Simulation summary

formula	symmetry	theory	volume [Å³ per atom]
Ta3Mo	I4/mmm	EAM (force field)	17.3
LiAuHg4In2S8	Pm	hybrid DFT (HSE06)	25.0